r2SCAN gives Ir2HfSi [No. 62] a first-step mass gain due to Ni uptake of 5.5 %.
r2SCAN gives HfTiN2 [R-3m] a first-step mass gain due to Ni uptake of 11.5 %.
r2SCAN predicts that Ag2SiO3 [No. 19] has a first-step mass gain due to Ni uptake of 6.0 %.
r2SCAN gives Sc5O2 [C2/m] a first-step mass gain due to Ni uptake of 27.9 %.
r2SCAN predicts that La2NiGaSi2 [No. 44] has a first-step mass gain due to Ni uptake of 12.7 %.